{"formula": "monoclinic hafnium(IV) oxide", "sg": "P21/c", "case": "interstitial Rh (Rh_i), charge +2, spin 1/2, about Ci symmetry, nucleus: Rh with 4 O at 2.00 to 2.01 Å and 2 Hf at 2.57 Å, part of the defect and with the most spin", "xc": "r2SCAN on HSE06 geometries", "net spin on the atom (in its Voronoi cell) [electrons]": 0.788}
{"formula": "hafnium zirconate (HfZrO4)", "sg": "Pc", "case": "complex of a Ti dopant on a Hf site and an Y dopant on a Hf site (TiHf–YHf), polar orthorhombic phase, Hf and Zr in alternate (001) planes, charge 0, spin 1/2, about C1 symmetry, nucleus: Zr with 7 O at 2.03 to 2.25 Å, 3.18 Å from the atom with the most spin", "xc": "DD-PBE0 on HSE06 geometries", "remark": "a lower, rearranged state exists", "net spin on the atom (in its Voronoi cell) [electrons]": -0.005}
{"formula": "quartz (silicon(IV) oxide)", "sg": "P3221", "case": "complex of a S dopant on an O site and a Sn dopant on a Si site (SO–SnSi), charge +1, spin 1/2, about C1 symmetry, nucleus: Si with 3 O at 1.58 to 1.59 Å and 1 S at 2.17 Å, 2.17 Å from the atom with the most spin", "xc": "hybrid DFT (HSE06)", "net spin on the atom (in its Voronoi cell) [electrons]": -0.001, "net s spin on the atom (in its PAW sphere) [electrons]": -0.002, "net p spin on the atom (in its PAW sphere) [electrons]": -0.006, "net d spin on the atom (in its PAW sphere) [electrons]": -0.001}
{"formula": "4H-carborundum", "case": "complex of a B dopant on a Si site and a Mg dopant on a Si site (BSi–MgSi), 4H polytype, charge +1, spin 1, on the quasi-cubic site of Si and the quasi-cubic site of Si, about C1 symmetry, nucleus: Mg with 4 C at 2.15 to 2.29 Å, part of the defect, 2.15 Å from the atom with the most spin", "xc": "PBEsol on HSE06 geometries", "net spin on the atom (in its Voronoi cell) [electrons]": 0.077}
{"formula": "gallium monoarsenide (GaAs)", "case": "complex of a Ga antisite on the As site and an As vacancy defect (GaAs–VAs), charge +2, spin 1/2, about Cs symmetry, nucleus: Ga with 3 As at 2.43 to 2.47 Å and 1 Ga at 2.46 Å, 2.46 Å from the atom with the most spin, mean of 2 alike", "xc": "PBEsol on HSE06 geometries", "remark": "probably depends on the cell's size", "net spin on the atom (in its Voronoi cell) [electrons]": 0.098}
{"formula": "zircon-type hafnium(IV) silicate", "case": "complex of a P dopant on a Si site and a Ti dopant on a Hf site (PSi–TiHf), charge 0, spin 1/2, about C2v symmetry, nucleus: Hf with 8 O at 2.11 to 2.27 Å, 3.71 Å from the atom with the most spin, mean of 2 alike", "xc": "DD-PBE0 on HSE06 geometries", "net spin on the atom (in its Voronoi cell) [electrons]": 0.003}
{"formula": "m-zirconium(IV) oxide", "case": "complex of a Sr dopant on a Zr site and a Ta dopant on a Zr site (SrZr–TaZr), charge -2, spin 1/2, about C1 symmetry, nucleus: O with 3 Zr at 2.07 to 2.36 Å and 1 Ta at 2.27 Å, 2.27 Å from the atom with the most spin", "xc": "r2SCAN on HSE06 geometries", "net spin on the atom (in its Voronoi cell) [electrons]": 0.035}
{"formula": "diamond cubic Si", "sg": "Fd-3m", "case": "Au on Si's site next to Ga on Si's site, charge -1, spin 1/2, about Cs symmetry, nucleus: Si with 4 Si at 2.35 to 2.37 Å, 2.36 Å from the atom with the most spin, mean of 2 alike", "xc": "DD-PBE0 on HSE06 geometries", "net spin on the atom (in its Voronoi cell) [electrons]": 0.039}
{"formula": "germanium (Ge)", "case": "complex of a substitutional Bi dopant and a substitutional P dopant (BiGe–PGe), at the measured lattice, charge +1, spin 1/2, about Cs symmetry, nucleus: Ge with 4 Ge at 2.43 to 2.44 Å, 3.76 Å from the atom with the most spin, mean of 2 alike", "xc": "PBEsol on HSE06 geometries", "remark": "this charge is never the stable one", "net spin on the atom (in its Voronoi cell) [electrons]": 0.012}